{"formula": "the reaction Ir(C2H4)2(acac)* → Ir(C2H4)2* + acac* on Ir(111) precovered with 15.5 Zn per nm²", "case": "1.61 nm² cell, acac: acetylacetonate", "xc": "harmonic transition-state theory on RPBE//rev-vdW-DF2", "remark": "the barrier may be far too high, as the path may not begin at the reactant's lowest pose; the saddle is mainly another motion than the bond's breaking; may be too fast, as any rise to the separated fragments isn't counted; the reactant is unbound in this method, so this means little", "log10 k_fwd (s⁻¹) at 200 °C": -6.0, "log10 k_fwd (s⁻¹) at 300 °C": -2.8, "log10 k_fwd (s⁻¹) at 400 °C": -0.6}
{"formula": "the reaction HCOOH* → HCOO* + H* on Ru(0001) precovered with 1.9 chd per nm²", "case": "1.59 nm² cell, chd: 1,3-cyclohexadiene", "xc": "harmonic transition-state theory on RPBE//rev-vdW-DF2", "log10 k_fwd (s⁻¹) at 200 °C": 11.9, "log10 k_fwd (s⁻¹) at 300 °C": 12.1, "log10 k_fwd (s⁻¹) at 400 °C": 12.3, "log10 kb (s⁻¹ per site, unit coverages) at 300 °C": 2.9}
{"formula": "dissociation of adsorbed SiCl₃N(CH₃)₂ into adsorbed SiCl₂N(CH₃)₂ and Cl on Mo/Si-terminated tetragonal MoSi₂(110)", "xc": "harmonic transition-state theory on rev-vdW-DF2", "remark": "this method missed its lab check on barriers; no saddle was found on the path", "log10 k_fwd (s⁻¹) at 200 °C": 13.0, "log10 k_fwd (s⁻¹) at 300 °C": 13.0, "log10 k_fwd (s⁻¹) at 400 °C": 13.1, "log10 kb (s⁻¹ per site, unit coverages) at 300 °C": 6.9, "log10 of the reactive sticking coefficient at 300 °C": 0.0}
{"formula": "reaction Si2H6* → 2 SiH3* on Co/Si-terminated CoSi(100) precovered with 1.9 (Cp) per nm²", "case": "simulation cell of 1.56 nm² in the surface plane", "xc": "harmonic transition-state theory on RPBE//rev-vdW-DF2", "remark": "it may split as it lands", "log10 k_fwd (s⁻¹) at 200 °C": 5.7, "log10 k_fwd (s⁻¹) at 300 °C": 6.9, "log10 k_fwd (s⁻¹) at 400 °C": 7.7}
{"formula": "fragmentation of surface-bound AlCp(CH₃CH(CH₂)CH₃)2 into Al(CH₃CH(CH₂)CH₃)2 and cyclopentadienyl adsorbates on the aluminum/cobalt-terminated (110) facet of CoAl", "xc": "harmonic transition-state theory on optB88-vdW//rev-vdW-DF2", "remark": "the same calculation in rev-vdW-DF2 missed its lab check on barriers; an adsorbate's ring lies on the surface, and has nearly left its metal; the barrier may be too low, as DFT didn't follow the whole path", "log10 k_fwd (s⁻¹) at 200 °C": 7.8, "log10 k_fwd (s⁻¹) at 300 °C": 8.9, "log10 k_fwd (s⁻¹) at 400 °C": 9.6}
{"formula": "reaction Al(iPr-amd)(CH3)2* → Al(CH3)2* + iPr-amd* on Al/Cu-terminated η2-CuAl(001) (axes b < c < a)", "case": "iPr-amd: N,N'-diisopropylacetamidinate", "xc": "harmonic transition-state theory on r2SCAN+rVV10//rev-vdW-DF2", "remark": "the same calculation in rev-vdW-DF2 missed its lab check on barriers", "log10 k_fwd (s⁻¹) at 200 °C": 13.0, "log10 k_fwd (s⁻¹) at 300 °C": 13.1, "log10 k_fwd (s⁻¹) at 400 °C": 13.1, "log10 kb (s⁻¹ per site, unit coverages) at 300 °C": 6.3, "log10 of the reactive sticking coefficient at 300 °C": 0.0}
{"formula": "PF₃(a) → PF₂(a) + F(a) on the Pt(111) facet", "xc": "harmonic transition-state theory on optB88-vdW//rev-vdW-DF2", "remark": "the same calculation in rev-vdW-DF2 missed its lab check on barriers", "log10 k_fwd (s⁻¹) at 200 °C": -1.6, "log10 k_fwd (s⁻¹) at 300 °C": 0.9, "log10 k_fwd (s⁻¹) at 400 °C": 2.7, "log10 kb (s⁻¹ per site, unit coverages) at 300 °C": 9.6, "log10 of the reactive sticking coefficient at 300 °C": -1.4}
{"formula": "reaction Rh(MeCp)(chd)* → Rh(cyclo[CH2CHCHCHCHCH])(MeCp)* + H* on Rh(211) precovered with 7.9 O per nm²", "case": "1.78 nm² cell, chd: 1,3-cyclohexadiene", "xc": "harmonic transition-state theory on r2SCAN+rVV10//rev-vdW-DF2", "remark": "the same calculation in rev-vdW-DF2 missed its lab check on clean surfaces' barriers; the layer rearranges into a higher form than its reference, and a lower one may exist; an adsorbate's ring lies on the surface, and has nearly left its metal; the surface itself rearranges; the slab's lower magnetic state isn't used; may be too fast, as any rise to the separated fragments isn't counted", "log10 k_fwd (s⁻¹) at 200 °C": 5.9, "log10 k_fwd (s⁻¹) at 300 °C": 6.8, "log10 k_fwd (s⁻¹) at 400 °C": 7.5}
{"formula": "Mo–(CH₃)₃CN bond scission step Mo((CH₃)₃CN)2(N(CH₃)₂)2* → Mo((CH₃)₃CN)(N(CH₃)₂)2* + (CH₃)₃CN* on an Mo(321) surface carrying 5.4 Al atoms nm⁻²", "case": "simulation cell of 1.67 nm² in the surface plane", "xc": "harmonic transition-state theory on r2SCAN+rVV10//rev-vdW-DF2", "remark": "the same calculation in rev-vdW-DF2 missed its lab check on clean surfaces' barriers; may be too fast, as any rise to the separated fragments isn't counted", "log10 k_fwd (s⁻¹) at 200 °C": 11.9, "log10 k_fwd (s⁻¹) at 300 °C": 12.3, "log10 k_fwd (s⁻¹) at 400 °C": 12.6, "log10 of the reactive sticking coefficient at 300 °C": 0.0}
{"formula": "reaction Ni(CO)₄* → Ni(CO)₃* + CO* on Ni/Si-terminated NiSi(111) precovered with 3.5 CH₃ per nm²", "case": "simulation cell of 1.16 nm² in the surface plane", "xc": "harmonic transition-state theory on optB88-vdW//rev-vdW-DF2", "remark": "the same calculation in rev-vdW-DF2 missed its lab check on clean surfaces' barriers; the layer rearranges into a higher form than its reference, and a lower one may exist; may be too fast, as any rise to the separated fragments isn't counted", "log10 k_fwd (s⁻¹) at 200 °C": 5.9, "log10 k_fwd (s⁻¹) at 300 °C": 6.9, "log10 k_fwd (s⁻¹) at 400 °C": 7.5, "log10 of the reactive sticking probability at 300 °C, assuming no blocking by the layer": -5.0}
{"formula": "dissociation of adsorbed CCH₂NH₂ into adsorbed CCHNH₂ and H on the Co/Si-terminated CoSi₂(110) surface", "xc": "harmonic transition-state theory on optB88-vdW//rev-vdW-DF2", "remark": "the same calculation in rev-vdW-DF2 missed its lab check on barriers", "log10 k_fwd (s⁻¹) at 200 °C": 4.6, "log10 k_fwd (s⁻¹) at 300 °C": 6.2, "log10 k_fwd (s⁻¹) at 400 °C": 7.4, "log10 kb (s⁻¹ per site, unit coverages) at 300 °C": 4.8}
{"formula": "H elimination from adsorbed cyclo[CH(SiH)CHCHCHCH] to cyclo[CH(Si)CHCHCHCH]* and H* on the C54-TiSi₂(131) surface terminated by both Si and Ti (axes a < b < c)", "xc": "harmonic transition-state theory on RPBE//rev-vdW-DF2", "log10 k_fwd (s⁻¹) at 200 °C": 10.3, "log10 k_fwd (s⁻¹) at 300 °C": 10.9, "log10 k_fwd (s⁻¹) at 400 °C": 11.2, "log10 kb (s⁻¹ per site, unit coverages) at 300 °C": 10.5}
{"formula": "reaction cyclo[C(C)CHCHCHCH]* → CHCHC(C)CHCH* on Si-terminated HfSi(210) (axes b < c < a)", "xc": "harmonic transition-state theory on rev-vdW-DF2", "remark": "this method missed its lab check on barriers", "log10 k_fwd (s⁻¹) at 200 °C": 0.1, "log10 k_fwd (s⁻¹) at 300 °C": 2.4, "log10 k_fwd (s⁻¹) at 400 °C": 4.0, "log10 of the reverse rate constant in s⁻¹ at 300 °C": 5.6}
{"formula": "reaction Cu(Me-amd)* → Cu(CH3NC(CH3)NCH2)* + H* on Al-terminated θ-CuAl2(001) precovered with 16.4 H per nm²", "case": "1.46 nm² cell, Me-amd: N,N'-dimethylacetamidinate", "xc": "harmonic transition-state theory on optB88-vdW//rev-vdW-DF2", "remark": "the same calculation in rev-vdW-DF2 missed its lab check on clean surfaces' barriers; the surface itself rearranges; the layer rearranges into a higher form than its reference, and a lower one may exist; an adsorbed state may be short-lived; it may split as it lands; the barrier may be too high, as the path starts above the reactants' lowest state; the search may have missed a lower arrangement of the layer; may include a further rebuilding of the surface; may be too fast, as any rise to the separated fragments isn't counted", "log10 k_fwd (s⁻¹) at 200 °C": 0.7, "log10 k_fwd (s⁻¹) at 300 °C": 2.7, "log10 k_fwd (s⁻¹) at 400 °C": 4.2}
{"formula": "reaction Co(tmeda)Cl* + Al(CH3)3Cl* → Co(tmeda)(CH3)Cl* + Al(CH3)2Cl* on Co(0001)", "case": "tmeda: tetramethylethylenediamine", "xc": "harmonic transition-state theory on RPBE//rev-vdW-DF2", "remark": "a pose with a barely broken bond is lower; a bond is so stretched that an adsorbate may be little more than its pieces; the barrier may be far too high, as the path may not begin at the reactant's lowest pose; the path's real top is probably higher; only an estimate, as no saddle converged; a reactant or product has no intact minimum", "base-10 logarithm of the per-site forward rate constant in s⁻¹ at 200 °C and unit coverages": -2.2, "base-10 logarithm of the per-site forward rate constant in s⁻¹ at 300 °C and unit coverages": 0.1, "base-10 logarithm of the per-site forward rate constant in s⁻¹ at 400 °C and unit coverages": 1.8}
{"formula": "H₂O(ads) → OH(ads) + H(ads) on Al-terminated NiAl(100)", "xc": "harmonic transition-state theory on rev-vdW-DF2", "remark": "this method missed its lab check on barriers", "log10 k_fwd (s⁻¹) at 200 °C": 11.2, "log10 k_fwd (s⁻¹) at 300 °C": 11.4, "log10 k_fwd (s⁻¹) at 400 °C": 11.6, "log10 kb (s⁻¹ per site, unit coverages) at 300 °C": -2.3, "log10 of the reactive sticking coefficient at 300 °C": 0.0}
{"formula": "reaction Ru(tmm)(CO)3* → Ru(CO)3* + tmm* on Al-terminated RuAl(100) precovered with 6.2 CH3 per nm²", "case": "1.61 nm² cell, tmm: trimethylenemethane", "xc": "harmonic transition-state theory on r2SCAN+rVV10//rev-vdW-DF2", "remark": "the same calculation in rev-vdW-DF2 missed its lab check on clean surfaces' barriers; a lower path may have been missed; DFT didn't follow the whole path; the saddle is mainly another motion than the bond's breaking; may be too fast, as any rise to the separated fragments isn't counted", "log10 k_fwd (s⁻¹) at 200 °C": -4.0, "log10 k_fwd (s⁻¹) at 300 °C": -1.3, "log10 k_fwd (s⁻¹) at 400 °C": 0.5, "log10 of the reactive sticking probability at 300 °C, assuming no blocking by the layer": -12.4}
{"formula": "reaction Zr(MeCp)2* → Zr(cyclo[C(CH2)CHCHCHCH])(MeCp)* + H* on Al-terminated D023-ZrAl3(110)", "xc": "harmonic transition-state theory on optB88-vdW//rev-vdW-DF2", "remark": "the same calculation in rev-vdW-DF2 missed its lab check on barriers", "log10 k_fwd (s⁻¹) at 200 °C": 0.6, "log10 k_fwd (s⁻¹) at 300 °C": 2.7, "log10 k_fwd (s⁻¹) at 400 °C": 4.2, "log10 kb (s⁻¹ per site, unit coverages) at 300 °C": 6.2}
{"formula": "transfer of one chlorine atom from Al(CH₃)₂Cl* to the surface, leaving Al(CH₃)₂*, on RhAl(110) (Al/Rh-terminated, 7.9 preadsorbed CH₃/nm²)", "case": "simulation cell of 1.01 nm² in the surface plane", "xc": "harmonic transition-state theory on r2SCAN+rVV10//rev-vdW-DF2", "remark": "the same calculation in rev-vdW-DF2 missed its lab check on clean surfaces' barriers; the saddle has no imaginary mode on a rigid slab; the layer rearranges into a higher form than its reference, and a lower one may exist; may be too fast, as any rise to the separated fragments isn't counted", "log10 k_fwd (s⁻¹) at 200 °C": -13.4, "log10 k_fwd (s⁻¹) at 300 °C": -9.2, "log10 k_fwd (s⁻¹) at 400 °C": -6.3, "log10 of the reactive sticking probability at 300 °C, assuming no blocking by the layer": -20.6}
{"formula": "reaction SiCl* → Cl* + Si* on Si-terminated TaSi2(10-12) precovered with 11.8 Si per nm²", "case": "simulation cell of 1.53 nm² in the surface plane", "xc": "harmonic transition-state theory on optB88-vdW//rev-vdW-DF2", "remark": "the same calculation in rev-vdW-DF2 missed its lab check on clean surfaces' barriers; the surface itself rearranges; the layer rearranges into a higher form than its reference, and a lower one may exist", "log10 k_fwd (s⁻¹) at 200 °C": 3.7, "log10 k_fwd (s⁻¹) at 300 °C": 5.3, "log10 k_fwd (s⁻¹) at 400 °C": 6.3, "log10 kb (s⁻¹ per site, unit coverages) at 300 °C": 3.0}
{"formula": "*CHCHCHCHC → *CHCHCH + *CHC on the Si-terminated (110) facet of Mo₅Si₃", "xc": "harmonic transition-state theory on rev-vdW-DF2", "remark": "this method missed its lab check on barriers", "log10 k_fwd (s⁻¹) at 200 °C": 0.5, "log10 k_fwd (s⁻¹) at 300 °C": 2.8, "log10 k_fwd (s⁻¹) at 400 °C": 4.5, "log10 kb (s⁻¹ per site, unit coverages) at 300 °C": 3.9}
{"formula": "CHCHNH(ads) → CHCHN(ads) + H(ads) on Al-terminated Ni₂Al₃(10-11)", "xc": "harmonic transition-state theory on r2SCAN+rVV10//rev-vdW-DF2", "remark": "the same calculation in rev-vdW-DF2 missed its lab check on barriers", "log10 k_fwd (s⁻¹) at 200 °C": -3.3, "log10 k_fwd (s⁻¹) at 300 °C": -0.4, "log10 k_fwd (s⁻¹) at 400 °C": 1.7, "log10 kb (s⁻¹ per site, unit coverages) at 300 °C": -1.6}
{"formula": "the reaction Sc(N(CH3)2)2* + H* → Sc(N(CH3)2)* + HN(CH3)2* on Sc/Si-terminated ScSi(010) (axes c < a < b)", "xc": "harmonic transition-state theory on rev-vdW-DF2", "remark": "this method missed its lab check on barriers; the saddle is only one stage's, and another may be higher; a lower minimum lies just before the saddle; DFT didn't follow the whole path", "base-10 logarithm of the per-site forward rate constant in s⁻¹ at 200 °C and unit coverages": -2.9, "base-10 logarithm of the per-site forward rate constant in s⁻¹ at 300 °C and unit coverages": 0.2, "base-10 logarithm of the per-site forward rate constant in s⁻¹ at 400 °C and unit coverages": 2.4}
{"formula": "reaction Ta(NH2)Cp(CO)3* → TaCp(CO)3* + NH2* on N-terminated ε-TaN(10-11)", "xc": "harmonic transition-state theory on RPBE//rev-vdW-DF2", "log10 k_fwd (s⁻¹) at 200 °C": 12.9, "log10 k_fwd (s⁻¹) at 300 °C": 12.9, "log10 k_fwd (s⁻¹) at 400 °C": 12.9, "log10 kb (s⁻¹ per site, unit coverages) at 300 °C": -3.9}
{"formula": "the reaction Hf(NH3)I3* → HfI3* + NH3* on Hf/N-terminated HfN(100)", "xc": "harmonic transition-state theory on rev-vdW-DF2", "remark": "this method missed its lab check on barriers", "log10 k_fwd (s⁻¹) at 200 °C": 6.4, "log10 k_fwd (s⁻¹) at 300 °C": 7.5, "log10 k_fwd (s⁻¹) at 400 °C": 8.3}